Relaxed structures from a DFT study of these cases:
- an N vacancy with added 2 H near the interface of Si3N4 on the polar faces of GaN
- an N vacancy near the interface of Si3N4 on the polar faces of GaN

They can include metastable forms and reference structures, such as a clean host or a free molecule. Learned potentials proposed many of the starting structures, and made any amorphous part.

A periodic cell (Ga75H23N145Si50, charge +3), relaxed in r2SCAN:
293
Lattice="11.4786 0 0 -0.4415 11.4701 0 -0.2932 -0.2245 23.9293" pbc="T T T"
H 7.204 10.304 0.037
N 10.147 1.239 0.448
N 0.019 6.631 0.554
N 9.175 4.407 0.695
N 6.981 1.982 0.815
N 3.826 2.718 0.847
N 0.75 3.569 0.845
N 6.118 4.993 0.774
N 2.153 8.86 0.837
N 10.521 9.636 0.775
N 4.288 11.096 0.793
N 1.669 0.439 0.86
N 3.049 5.779 0.923
N 8.287 7.362 0.941
N 5.252 8.087 0.911
N 7.399 10.412 1.024
Ga 8.733 2.505 1.231
Ga 0.383 1.687 1.349
Ga 10.122 7.841 1.332
Ga 9.22 10.982 1.287
Ga 6.508 0.288 1.425
Ga 3.359 0.909 1.441
Ga 5.672 3.183 1.392
Ga 10.939 4.879 1.413
Ga 7.838 5.561 1.448
Ga 4.751 6.268 1.398
Ga 1.76 7.033 1.352
Ga 0.818 10.187 1.361
Ga 2.564 4.075 1.459
Ga 3.9 9.347 1.479
Ga 6.988 8.624 1.55
N 0.338 1.745 3.34
N 8.781 2.508 3.273
N 10.951 4.834 3.344
N 10.083 7.85 3.316
N 9.209 10.944 3.285
N 6.507 0.215 3.392
N 3.453 0.954 3.41
N 5.631 3.273 3.371
N 2.551 4.002 3.416
N 7.86 5.554 3.385
N 4.802 6.337 3.425
N 1.664 7.088 3.351
N 3.887 9.37 3.432
N 0.788 10.128 3.353
N 6.984 8.629 3.488
Ga 6.998 2.013 3.927
Ga 2.995 5.807 3.941
Ga 1.659 0.454 3.963
Ga 10.077 1.241 3.976
Ga 3.883 2.739 4.015
Ga 0.781 3.509 3.985
Ga 9.199 4.266 3.968
Ga 6.096 5.028 3.998
Ga -0.079 6.599 4.005
Ga 8.341 7.33 3.996
Ga 5.211 8.1 4.014
Ga 2.074 8.858 3.977
Ga 10.507 9.65 3.958
Ga 7.448 10.474 3.956
Ga 4.327 11.181 4.028
N 6.989 1.996 5.923
N 9.195 4.279 5.936
N 2.995 5.806 5.934
N 2.113 8.853 5.936
N 10.508 9.638 5.939
N 7.415 10.444 5.92
N 1.669 0.449 5.958
N 10.071 1.211 5.954
N 3.887 2.734 5.983
N 0.785 3.504 5.953
N 6.111 5.029 5.958
N -0.106 6.584 5.969
N 8.257 7.37 5.968
N 4.327 11.132 6.001
Ga 6.838 8.665 6.352
Ga 3.891 9.309 6.437
Ga 6.534 0.233 6.572
Ga 3.417 0.956 6.602
Ga 0.355 1.722 6.616
Ga 8.752 2.487 6.564
Ga 5.656 3.221 6.59
Ga 2.541 3.998 6.589
Ga 10.961 4.781 6.585
Ga 7.877 5.554 6.552
Ga 4.731 6.146 6.611
Ga 1.676 7.08 6.576
Ga 10.059 7.881 6.585
Ga 0.79 10.151 6.608
Ga 9.193 10.902 6.598
H 7.729 8.323 8.311
N 6.824 8.782 8.364
N 3.93 9.147 8.401
N 8.76 2.462 8.526
N 5.651 3.225 8.547
N 10.994 4.787 8.545
N 7.887 5.5 8.502
N 4.801 6.216 8.524
N 1.746 7.109 8.522
H 4.578 9.933 8.468
N 6.505 0.236 8.562
N 3.388 1.022 8.57
N 0.369 1.721 8.595
N 2.548 4.039 8.551
N 10.119 7.884 8.554
N 0.809 10.144 8.586
N 9.186 10.881 8.568
Ga 9.241 4.216 9.143
Ga 0.011 6.577 9.147
Ga 10.083 1.201 9.208
Ga 7.013 2.024 9.213
Ga 3.861 2.822 9.24
Ga 6.143 4.966 9.198
Ga 2.994 5.795 9.218
Ga 5.261 7.934 9.171
Ga 2.11 8.874 9.234
Ga 7.415 10.479 9.218
Ga 1.666 0.443 9.304
Ga 0.82 3.499 9.261
Ga 8.646 6.999 9.319
Ga 10.533 9.678 9.317
Ga 4.78 0.095 9.371
N 10.053 1.231 11.14
N 9.196 4.34 11.058
N 6.137 4.97 11.129
N 3.008 5.8 11.147
N -0.053 6.634 11.059
N 8.357 7.349 11.094
N 5.257 8.031 11.064
N 6.992 1.961 11.167
N 3.889 2.75 11.184
N 0.825 3.522 11.248
N 2.164 8.839 11.167
N 7.421 10.389 11.161
N 4.275 11.113 11.169
N 1.702 0.421 11.263
N 10.554 9.74 11.328
Ga 8.782 2.559 11.729
Ga 10.964 4.864 11.687
Ga 4.791 6.234 11.745
Ga 7.001 8.585 11.723
Ga 6.5 0.167 11.787
Ga 5.656 3.2 11.826
Ga 7.852 5.58 11.801
Ga 1.682 7.051 11.838
Ga 10.13 7.906 11.793
Ga 3.939 9.269 11.773
Ga 3.431 0.984 11.944
Ga 0.338 1.706 11.874
Ga 9.129 10.999 11.919
Ga 2.594 4.052 11.961
Ga 0.94 10.105 12.045
H 0.206 1.494 13.403
H 3.625 1.096 13.492
N 6.108 0.013 13.59
N 8.957 2.948 13.565
N 10.804 5.194 13.604
N 5.026 6.098 13.617
N 6.996 8.268 13.59
N 8.089 5.764 13.677
N 1.41 7.128 13.741
N 10.009 7.812 13.659
N 4.075 8.684 13.733
N 2.962 4.277 13.813
N 9.043 -0.024 13.94
N 5.593 3.125 13.888
H -0.006 4.524 14.031
N 1.576 9.813 13.954
H 6.566 3.385 14.102
Si 9.168 4.563 14.123
H 4.278 9.616 14.131
Si 8.411 7.417 14.185
Si 5.509 7.607 14.217
Si -0.203 6.827 14.3
Si 4.564 4.647 14.389
H 0.468 2.643 14.483
Si 2.394 8.333 14.497
H 9.345 10.956 14.502
Si 5.648 1.341 14.656
Si 8.866 1.712 14.736
Si 6.981 11.165 14.654
N 0.563 3.402 15.16
N 7.297 1.367 15.314
Si 2.185 3.903 15.291
Si 0.904 10.593 15.261
N 1.537 0.799 15.51
N 10.679 10.637 15.679
N 9.218 4.308 15.78
N 4.677 0.462 15.928
N 10.126 1.828 15.917
N 3.386 2.736 15.856
N 5.704 7.647 15.916
N 8.476 7.855 15.874
N 6.6 10.163 15.947
N -0.378 6.779 16.034
N 4.721 4.832 16.107
Si 10.636 3.45 16.204
N 2.82 8.039 16.167
Si -0.083 0.791 16.301
Si 3.031 1.176 16.296
H 9.044 5.088 16.402
N 1.962 5.257 16.406
Si 7.048 8.58 16.473
Si 9.812 7.575 16.922
Si 4.384 7.922 16.917
N 1.295 10.01 16.892
Si 4.549 3.34 17.008
Si 5.282 10.856 16.951
H 6.457 2.083 17.114
Si 3.452 5.392 17.222
Si 0.512 5.743 17.18
Si -0.358 10.181 17.306
N 4.253 9.57 17.541
N -0.385 4.201 17.638
Si 2.517 9.163 17.62
N 5.706 2.364 17.747
N 2.593 1.351 17.937
H 6.814 6.034 17.854
N -0.133 0.3 18.013
N 10.307 8.906 17.953
N 9.402 6.42 18.103
N 4.068 6.697 18.116
N 6.857 0.113 18.193
N 3.497 3.999 18.212
N 7.088 8.758 18.176
H 2.052 0.607 18.352
N 0.609 6.743 18.606
H 8.739 2.135 18.681
Si 7.929 5.98 18.814
Si 7.377 10.353 18.904
Si 2.672 2.727 18.951
N 9.653 2.196 19.123
Si 10.069 3.877 19.076
Si 5.916 1.266 19.178
N 2.11 8.848 19.348
Si 10.366 0.674 19.425
N 8.361 4.416 19.357
Si 10.569 6.505 19.392
N 8.984 10.663 19.515
Si 6.503 8.115 19.741
Si 10.114 9.289 19.66
Si 4.279 6.272 19.845
N 4.98 -0.078 19.972
N 1.302 3.023 19.981
Si 1.61 7.266 19.958
N 3.82 2.292 20.129
N 10.934 4.973 20.098
N 5.43 4.895 20.188
N 2.569 5.856 20.289
N 7.499 6.851 20.267
N 9.899 7.765 20.334
N 4.894 7.917 20.292
N 6.642 9.745 20.339
N 6.405 2.463 20.397
N 2.143 0.315 20.518
Si 7.116 4.03 20.451
Si 1.134 4.651 20.626
N -0.027 9.882 20.615
Si 1.716 10.06 20.597
Si 3.775 0.734 20.806
Si 4.897 3.36 20.77
Si 4.781 9.724 20.821
N 10.988 0.933 21.144
Si 1.129 1.592 21.063
H -0.388 10.693 21.133
Si 8.692 7.369 21.485
H 0.167 8.234 21.536
N 0.706 7.369 21.579
N 3.134 9.868 21.695
Si 7.261 10.086 21.934
N 8.36 0.28 22.152
N 7.356 4.305 22.192
N 0.78 4.83 22.341
H 7.548 0.836 22.444
N 4.508 3.638 22.429
N 9.544 6.025 22.381
N 8.203 8.737 22.353
N 5.529 10.137 22.431
N 4.073 0.937 22.488
Si 9.797 1.26 22.486
N 10.113 3.035 22.529
N 1.667 2.294 22.553
H 5.481 6.135 22.581
Si -0.167 6.235 22.646
Si 8.964 4.398 22.839
Si 5.778 4.732 22.938
Si 3.418 2.405 23.047
Si 0.373 3.351 23.044
Si 4.043 10.822 22.96
H 1.925 8.634 23.743
H 10.146 9.385 23.682
H 5.002 7.923 23.819
H 7.939 7.306 23.858

A periodic cell (Ga75H23N145Si50, charge +3), relaxed in r2SCAN:
293
Lattice="11.4786 0 0 -0.4415 11.4701 0 -0.2932 -0.2245 23.9293" pbc="T T T"
H 7.233 10.252 0.034
N 10.164 1.238 0.443
N 0.034 6.632 0.551
N 9.187 4.412 0.685
N 7.001 1.993 0.793
N 3.839 2.722 0.837
N 0.764 3.567 0.839
N 6.128 4.998 0.768
N 10.541 9.634 0.779
N 4.319 11.121 0.762
N 1.688 0.431 0.883
N 3.064 5.784 0.945
N 8.303 7.365 0.944
N 5.298 8.069 0.874
N 2.191 8.86 0.85
N 7.415 10.398 1.019
Ga 8.752 2.511 1.221
Ga 0.397 1.685 1.347
Ga 1.771 7.033 1.341
Ga 10.135 7.836 1.327
Ga 9.231 10.983 1.277
Ga 6.548 0.297 1.402
Ga 3.385 0.912 1.432
Ga 5.689 3.186 1.383
Ga 10.949 4.871 1.399
Ga 7.849 5.561 1.442
Ga 4.77 6.272 1.407
Ga 3.976 9.353 1.372
Ga 0.84 10.177 1.354
Ga 2.575 4.072 1.457
Ga 7.005 8.617 1.579
N 0.359 1.732 3.339
N 8.807 2.514 3.258
N 10.949 4.797 3.329
N 10.095 7.846 3.315
N 4.139 9.472 3.325
N 9.203 10.955 3.28
N 6.587 0.252 3.375
N 3.478 0.952 3.4
N 5.647 3.277 3.362
N 2.56 4.001 3.412
N 7.867 5.554 3.377
N 4.802 6.355 3.433
N 1.637 7.035 3.352
N 0.779 10.12 3.36
N 6.988 8.622 3.51
H 3.155 9.524 3.555
Ga 7.038 2.04 3.934
Ga 1.685 0.459 3.98
Ga 10.09 1.249 3.981
Ga 3.897 2.749 4.014
Ga 0.796 3.495 3.993
Ga 9.197 4.259 3.972
Ga 6.103 5.033 4.001
Ga 3.011 5.792 3.966
Ga -0.133 6.526 4.012
Ga 8.346 7.324 4.002
Ga 10.449 9.667 3.961
Ga 7.456 10.46 3.987
Ga 4.433 11.295 4.042
Ga 5.248 8.078 4.131
Ga 1.629 8.686 4.188
N 7.004 1.992 5.918
N 9.206 4.274 5.93
N 3.007 5.808 5.947
N 10.517 9.648 5.928
N 1.68 0.456 5.956
N 10.084 1.222 5.951
N 3.897 2.743 5.97
N 0.801 3.511 5.952
N 6.116 5.041 5.953
N -0.078 6.576 5.963
N 8.328 7.337 5.953
N 2.101 8.856 6
N 7.442 10.423 5.951
N 4.348 11.156 5.974
Ga 3.911 9.359 6.51
Ga 6.56 0.226 6.605
Ga 3.426 0.973 6.619
Ga 0.366 1.737 6.628
Ga 8.759 2.492 6.589
Ga 5.667 3.222 6.587
Ga 2.559 3.999 6.61
Ga 10.967 4.773 6.602
Ga 7.889 5.539 6.571
Ga 4.75 6.198 6.599
Ga 1.691 7.044 6.644
Ga 10.11 7.881 6.606
Ga 7.081 8.656 6.566
Ga 9.217 10.927 6.623
Ga 0.77 10.191 6.659
N 3.706 9.52 8.449
N 8.75 2.492 8.537
N 5.658 3.198 8.531
N 10.989 4.789 8.545
N 7.88 5.556 8.505
N 4.799 6.226 8.52
N 10.141 7.909 8.545
N 7.042 8.61 8.488
N 6.53 0.184 8.555
N 3.405 1.012 8.564
N 0.37 1.736 8.594
N 2.568 4.038 8.56
N 1.719 7.092 8.557
N 0.757 10.177 8.599
N 9.184 10.908 8.572
Ga 9.215 4.281 9.148
Ga 8.428 7.314 9.136
H 4.312 8.99 9.061
Ga 10.076 1.229 9.214
Ga 7 1.964 9.207
Ga 3.877 2.772 9.239
Ga 6.169 4.911 9.181
Ga 2.991 5.797 9.242
Ga -0.054 6.581 9.166
Ga 2.011 8.876 9.248
Ga 7.429 10.416 9.221
Ga 4.288 11.259 9.188
Ga 1.679 0.464 9.305
Ga 0.824 3.512 9.264
Ga 5.62 7.708 9.283
Ga 10.508 9.697 9.325
N 8.341 7.375 11.033
N 10.056 1.239 11.142
N 9.197 4.339 11.058
N 6.139 4.973 11.112
N -0.061 6.63 11.069
N 5.266 8.021 11.083
N 4.275 11.084 11.099
N 6.99 1.956 11.158
N 3.893 2.751 11.179
N 0.826 3.523 11.247
N 3.006 5.798 11.16
N 2.143 8.831 11.173
N 7.424 10.394 11.165
N 1.704 0.422 11.261
N 10.544 9.742 11.331
Ga 6.468 0.158 11.74
Ga 8.772 2.563 11.72
Ga 10.959 4.861 11.685
Ga 7.875 5.615 11.744
Ga 5.661 3.196 11.812
Ga 4.784 6.211 11.761
Ga 1.67 7.047 11.842
Ga 10.099 7.895 11.761
Ga 7.031 8.603 11.755
Ga 3.924 9.283 11.762
Ga 3.467 0.957 11.887
Ga 0.344 1.707 11.873
Ga 9.125 11.009 11.916
Ga 2.597 4.038 11.958
Ga 0.926 10.106 12.044
H 3.678 1.079 13.447
H 0.208 1.5 13.402
N 6.105 0.001 13.562
N 8.948 2.949 13.559
N 10.799 5.195 13.601
N 8.087 5.772 13.643
N 5.03 6.091 13.623
N 10.003 7.814 13.642
N 6.993 8.274 13.607
N 1.407 7.125 13.745
N 4.072 8.677 13.722
N 2.961 4.276 13.81
N 9.04 -0.021 13.933
N 5.59 3.122 13.876
H -0.012 4.527 14.03
N 1.574 9.813 13.953
H 6.563 3.376 14.093
Si 9.155 4.568 14.104
H 4.277 9.612 14.114
Si 8.412 7.412 14.176
Si 5.505 7.604 14.216
Si -0.211 6.831 14.287
Si 4.565 4.636 14.385
H 0.461 2.651 14.475
Si 2.39 8.333 14.491
H 9.339 10.956 14.496
Si 5.632 1.328 14.621
Si 6.973 11.162 14.63
Si 8.854 1.711 14.726
N 0.558 3.403 15.16
N 7.281 1.361 15.294
Si 2.182 3.904 15.286
Si 0.904 10.598 15.255
N 1.534 0.805 15.504
N 10.679 10.642 15.674
N 9.209 4.32 15.766
N 4.671 0.46 15.914
N 10.113 1.833 15.912
N 3.384 2.739 15.853
N 5.702 7.646 15.915
N 8.477 7.852 15.869
N 6.599 10.164 15.934
N -0.379 6.785 16.026
N 4.725 4.831 16.103
Si 10.624 3.457 16.193
N 2.82 8.045 16.165
Si -0.088 0.8 16.289
Si 3.03 1.177 16.286
H 9.039 5.103 16.384
N 1.963 5.258 16.403
Si 7.049 8.582 16.459
Si 9.814 7.58 16.914
Si 4.384 7.926 16.913
N 1.296 10.021 16.89
Si 5.283 10.86 16.934
Si 4.55 3.34 17.001
H 6.447 2.073 17.089
Si 3.456 5.394 17.214
Si 0.511 5.748 17.168
Si -0.357 10.19 17.299
N 4.256 9.575 17.539
N 11.086 4.208 17.629
Si 2.519 9.171 17.61
N 5.709 2.361 17.736
N 2.596 1.353 17.931
H 6.815 6.043 17.854
N 10.312 8.911 17.948
N -0.133 0.309 18.005
N 9.405 6.429 18.1
N 4.069 6.7 18.11
N 6.867 0.115 18.18
N 3.502 4.003 18.208
N 7.095 8.761 18.165
H 2.046 0.613 18.341
N 0.613 6.746 18.601
H 8.752 2.139 18.656
Si 7.934 5.987 18.809
Si 2.672 2.732 18.94
Si 7.386 10.356 18.89
N 9.652 2.202 19.125
Si 10.072 3.883 19.067
Si 5.931 1.269 19.162
N 2.116 8.852 19.343
Si 10.37 0.68 19.415
N 8.365 4.423 19.351
Si 10.573 6.51 19.384
N 8.991 10.667 19.512
Si 6.511 8.12 19.729
Si 10.123 9.295 19.652
Si 4.284 6.278 19.835
Si 1.616 7.27 19.947
N 4.988 -0.068 19.96
N 1.301 3.028 19.973
N 3.811 2.307 20.128
N 10.936 4.978 20.095
N 5.437 4.904 20.183
N 2.574 5.861 20.285
N 7.506 6.859 20.264
N 9.908 7.771 20.332
N 4.902 7.923 20.283
N 6.651 9.75 20.328
N 6.404 2.47 20.386
Si 7.12 4.035 20.441
N 2.149 0.319 20.51
Si 1.138 4.657 20.616
N -0.019 9.886 20.612
Si 1.724 10.065 20.588
Si 3.781 0.746 20.787
Si 4.9 3.369 20.758
Si 4.791 9.73 20.805
N 10.995 0.937 21.137
Si 1.136 1.597 21.052
H -0.38 10.698 21.127
Si 8.699 7.378 21.479
H 0.174 8.24 21.533
N 0.716 7.375 21.579
N 3.146 9.877 21.687
Si 7.271 10.096 21.921
N 8.37 0.288 22.147
N 7.364 4.307 22.185
N 0.789 4.833 22.336
H 7.558 0.848 22.432
N 4.515 3.65 22.422
N 9.551 6.032 22.379
N 8.212 8.747 22.351
N 5.543 10.147 22.417
N 4.083 0.953 22.468
Si 9.808 1.265 22.472
N 1.674 2.294 22.548
N 10.122 3.038 22.526
H 5.494 6.141 22.574
Si -0.159 6.239 22.634
Si 8.972 4.403 22.828
Si 5.787 4.737 22.929
Si 4.064 10.845 22.931
Si 3.427 2.415 23.033
Si 0.382 3.352 23.036
H 10.164 9.384 23.685
H 5.091 7.869 23.783
H 1.936 8.626 23.753
H 7.945 7.322 23.862

A periodic cell (Ga75H23N145Si50, charge +3), relaxed in r2SCAN:
293
Lattice="11.4786 0 0 -0.4415 11.4701 0 -0.2932 -0.2245 23.9293" pbc="T T T"
H 7.237 10.262 0.031
N 10.176 1.236 0.443
N 0.045 6.627 0.549
N 9.201 4.403 0.681
N 7.013 1.979 0.785
N 3.848 2.715 0.84
N 0.778 3.565 0.839
N 6.145 4.989 0.765
N 10.55 9.632 0.771
N 4.322 11.097 0.788
N 1.7 0.433 0.881
N 3.078 5.781 0.943
N 8.321 7.362 0.932
N 5.298 8.078 0.895
N 2.197 8.859 0.871
N 7.426 10.397 1.017
Ga 8.761 2.504 1.219
Ga 0.409 1.685 1.348
Ga 1.782 7.026 1.337
Ga 10.152 7.834 1.323
Ga 0.844 10.182 1.349
Ga 9.24 10.982 1.273
Ga 6.554 0.288 1.409
Ga 3.396 0.906 1.44
Ga 5.702 3.174 1.373
Ga 10.962 4.868 1.397
Ga 7.869 5.559 1.428
Ga 4.787 6.268 1.398
Ga 3.965 9.34 1.449
Ga 2.59 4.07 1.459
Ga 7.024 8.613 1.567
N 0.376 1.737 3.342
N 8.818 2.508 3.255
N 5.665 3.254 3.349
N 10.973 4.795 3.328
N 10.135 7.844 3.31
N 9.214 10.96 3.274
N 6.588 0.237 3.38
N 3.491 0.945 3.409
N 2.583 4.003 3.416
N 7.906 5.548 3.359
N 4.843 6.332 3.412
N 1.663 7.042 3.354
N 4.206 9.422 3.397
N 0.768 10.141 3.352
N 7.061 8.612 3.493
Ga 7.05 2.023 3.936
H 3.353 9.235 3.899
Ga 1.698 0.461 3.984
Ga 10.105 1.25 3.977
Ga 3.917 2.744 4.015
Ga 0.82 3.498 3.996
Ga 9.221 4.25 3.966
Ga 6.146 5.002 3.966
Ga 3.043 5.798 3.959
Ga -0.104 6.52 4.014
Ga 8.394 7.313 3.995
Ga 10.451 9.672 3.959
Ga 7.472 10.456 3.982
Ga 4.433 11.269 4.048
Ga 5.363 8.03 4.149
Ga 1.606 8.71 4.156
N 10.103 1.227 5.947
N 7.015 1.997 5.921
N 9.238 4.269 5.924
N 6.168 5.031 5.906
N 8.366 7.335 5.945
N 10.531 9.649 5.928
N 7.459 10.43 5.942
N 1.7 0.453 5.963
N 3.917 2.75 5.977
N 0.838 3.52 5.96
N 3.081 5.834 5.952
N -0.05 6.573 5.969
N 2.103 8.854 5.986
N 4.361 11.161 5.985
Ga 4.897 6.377 6.382
Ga 6.579 0.231 6.612
Ga 3.443 0.988 6.632
Ga 0.386 1.738 6.619
Ga 8.772 2.493 6.587
Ga 5.685 3.253 6.583
Ga 2.604 4.032 6.596
Ga 10.989 4.769 6.603
Ga 7.921 5.537 6.557
Ga 1.725 7.032 6.63
Ga 10.129 7.88 6.608
Ga 7.133 8.662 6.58
Ga 3.827 9.446 6.612
Ga 9.233 10.933 6.619
Ga 0.775 10.19 6.668
N 5.028 6.417 8.345
H 4.029 6.261 8.417
N 8.755 2.496 8.535
N 5.656 3.253 8.531
N 7.899 5.568 8.487
N 10.095 7.923 8.546
N 7.015 8.659 8.486
N 3.885 9.352 8.513
N 6.545 0.204 8.558
N 3.443 0.971 8.577
N 0.377 1.695 8.588
N 2.55 3.99 8.566
N 10.995 4.783 8.552
N 1.692 7.075 8.562
N 0.818 10.134 8.608
N 9.22 10.91 8.567
Ga 9.203 4.291 9.145
Ga 6.172 5 9.15
Ga 8.33 7.352 9.131
Ga 10.071 1.222 9.215
Ga 6.99 1.991 9.201
Ga 3.906 2.745 9.249
Ga -0.137 6.607 9.165
Ga 5.277 8.169 9.153
Ga 7.456 10.432 9.209
Ga 4.321 11.161 9.19
Ga 1.707 0.436 9.308
Ga 0.773 3.445 9.266
Ga 2.127 8.855 9.265
Ga 10.538 9.69 9.325
Ga 2.546 5.641 9.442
N 8.334 7.381 11.03
N 10.051 1.238 11.143
N 9.188 4.342 11.056
N 6.124 4.993 11.082
N -0.066 6.63 11.07
N 5.233 8.048 11.057
N 4.273 11.084 11.109
N 6.983 1.969 11.153
N 3.888 2.753 11.186
N 0.817 3.518 11.25
N 2.967 5.788 11.23
N 2.146 8.829 11.195
N 7.421 10.396 11.158
N 1.706 0.421 11.263
N 10.546 9.742 11.331
Ga 6.469 0.164 11.733
Ga 8.766 2.564 11.717
Ga 10.946 4.861 11.69
Ga 7.863 5.626 11.731
Ga 4.798 6.253 11.714
Ga 6.994 8.59 11.722
Ga 5.66 3.218 11.8
Ga 10.077 7.901 11.759
Ga 3.93 9.286 11.79
Ga 3.475 0.949 11.888
Ga 0.336 1.692 11.877
Ga 1.639 7.079 11.891
Ga 9.115 11.003 11.914
Ga 2.587 3.997 12.006
Ga 0.924 10.107 12.048
H 3.675 1.086 13.449
H 0.211 1.495 13.408
N 6.103 0.008 13.556
N 8.945 2.947 13.557
N 10.791 5.196 13.603
N 8.075 5.77 13.634
N 5.007 6.099 13.596
N 9.99 7.813 13.641
N 6.978 8.274 13.592
N 4.059 8.682 13.748
N 2.951 4.274 13.831
N 1.392 7.129 13.775
N 9.035 -0.021 13.934
N 5.584 3.133 13.869
H -0.022 4.529 14.036
N 1.567 9.816 13.961
H 6.556 3.386 14.09
Si 9.143 4.568 14.101
H 4.266 9.613 14.146
Si 8.394 7.414 14.168
Si 5.493 7.605 14.211
Si -0.229 6.832 14.298
Si 4.561 4.648 14.378
H 0.456 2.652 14.481
Si 2.382 8.339 14.512
H 9.333 10.956 14.496
Si 5.627 1.331 14.617
Si 6.966 11.162 14.628
Si 8.848 1.71 14.725
N 0.551 3.405 15.164
N 7.275 1.363 15.293
Si 2.176 3.898 15.305
Si 0.897 10.601 15.261
N 1.528 0.807 15.511
N 10.672 10.643 15.679
N 9.199 4.321 15.763
N 4.668 0.457 15.912
N 10.106 1.833 15.914
N 3.38 2.734 15.862
N 5.694 7.641 15.913
N 8.467 7.848 15.865
N 6.592 10.162 15.93
N -0.39 6.782 16.033
N 4.719 4.831 16.099
Si 10.613 3.457 16.194
N 2.81 8.039 16.182
Si -0.096 0.801 16.294
Si 3.028 1.172 16.292
H 9.026 5.103 16.382
N 1.959 5.253 16.416
Si 7.04 8.579 16.457
Si 9.802 7.579 16.916
Si 4.38 7.923 16.918
N 1.292 10.021 16.895
Si 5.28 10.858 16.933
Si 4.552 3.337 16.999
H 6.447 2.065 17.089
Si 3.455 5.39 17.221
Si 0.504 5.747 17.173
Si -0.362 10.189 17.302
N 4.253 9.574 17.539
N 11.077 4.206 17.629
Si 2.515 9.171 17.617
N 5.709 2.356 17.735
N 2.602 1.343 17.939
H 6.81 6.037 17.857
N 10.305 8.91 17.949
N -0.137 0.308 18.009
N 9.399 6.428 18.103
N 4.073 6.695 18.115
N 6.864 0.11 18.181
N 3.508 3.996 18.212
N 7.089 8.758 18.165
H 2.052 0.604 18.35
N 0.609 6.745 18.603
H 8.748 2.135 18.663
Si 7.93 5.983 18.811
Si 2.678 2.724 18.945
Si 7.383 10.351 18.891
N 9.649 2.198 19.131
Si 10.069 3.879 19.07
Si 5.93 1.263 19.164
N 2.117 8.848 19.347
Si 10.368 0.676 19.419
N 8.363 4.418 19.35
Si 10.57 6.507 19.385
N 8.988 10.664 19.516
Si 6.509 8.116 19.731
Si 10.12 9.291 19.655
Si 4.285 6.272 19.839
Si 1.615 7.265 19.949
N 4.99 -0.075 19.968
N 1.303 3.022 19.972
N 3.812 2.297 20.14
N 10.936 4.974 20.095
N 5.438 4.898 20.188
N 2.573 5.855 20.283
N 7.505 6.855 20.266
N 9.908 7.767 20.333
N 4.902 7.918 20.288
N 6.651 9.745 20.331
N 6.406 2.463 20.386
Si 7.122 4.027 20.441
N 2.153 0.311 20.519
Si 1.139 4.651 20.614
N -0.019 9.882 20.613
Si 1.725 10.057 20.595
Si 3.785 0.735 20.801
Si 4.902 3.361 20.762
Si 4.792 9.723 20.812
N 10.999 0.931 21.138
Si 1.14 1.591 21.053
H -0.38 10.696 21.126
Si 8.7 7.372 21.479
H 0.174 8.235 21.533
N 0.718 7.371 21.578
N 3.147 9.866 21.697
Si 7.274 10.089 21.924
N 8.375 0.282 22.154
N 7.373 4.299 22.183
N 0.795 4.829 22.334
N 4.523 3.639 22.427
N 9.557 6.027 22.379
N 8.215 8.741 22.352
N 5.545 10.137 22.425
H 7.566 0.837 22.457
N 4.087 0.936 22.484
Si 9.816 1.259 22.474
N 1.681 2.289 22.548
N 10.133 3.032 22.524
H 5.502 6.134 22.576
Si -0.153 6.234 22.632
Si 8.982 4.396 22.824
Si 5.797 4.73 22.928
Si 3.433 2.404 23.038
Si 0.392 3.348 23.036
Si 4.064 10.824 22.95
H 10.17 9.381 23.678
H 5.069 7.906 23.804
H 1.973 8.637 23.775
H 7.969 7.322 23.851
